compound, symmetry, case, functional, remark, result
LiSmTe2, R-3m, -, MACE-MPA-0 (machine-learned potential), -, volume 29.9 Å³/atom
K2PdS2 (0 1 0) surface, Cmc2_1, 5.7 Å thick film, HISS+SOC, -, CBM depth below vacuum 1.11 eV
Sc3HfAl8, Cm, "neutral Al vacancy (site 4 of 4), 36-atom host supercell", r²SCAN, -, DOS within ~0.4 eV of EF 0.549 states/eV per atom
Y2CrMnO6 (0 1 0) surface, P2_1/c, 8.5 Å thick film, PET-OMat-S (machine-learned potential), not the ground state, specific surface energy 1.18 J/m^2
TaPt2Se4STe, Cm, -, vdW-DF3-opt1, -, calculated band gap 0.00 eV
Mg3Zn18S9P2Te10, Cm, distant pair, PET-OMAD-S+D3(BJ) (machine-learned potential), "doubtful: the cells may differ in a second way, such as a distortion that only some of them made, so their differences needn't come from the stated change", binding energy Eb of the defect pair (negative for attraction) 0.311 eV
Nb4AuSiC2, P-6m2, "neutral Si-on-C antisite, 32-atom host supercell", r²SCAN, -, average outward breathing displacement of the defect's nearest neighbours 0.159 Å; max. displacement of host atoms 0.193 Å
MgAg11Bi4Se16, I-4m2, -, LDA, -, DOS within ~0.4 eV of EF 0.557 states/eV per atom
LaNiIn (10-10) surface, P-62m, 6.4 Å thick film, HSE06, doubtful: it includes the strain energy of another functional's geometry, specific surface energy 1.09 J/m^2
Ti7C2N5, C2/m, -, GFN1-xTB (tight binding), -, Voigt–Reuss–Hill shear modulus 114.0 GPa; Young's modulus (Voigt–Reuss–Hill average) 295.8 GPa; VRH Poisson's ratio 0.298
TaNb2Si2 (1 0 0) surface, P4/mbm, 13.4 Å thick film, PET-OMat-S (machine-learned potential), -, specific surface energy 2.44 J/m^2
KIBr2 (11-20) surface, R-3m, 7.9 Å thick film, N12, -, calculated band gap 1.82 eV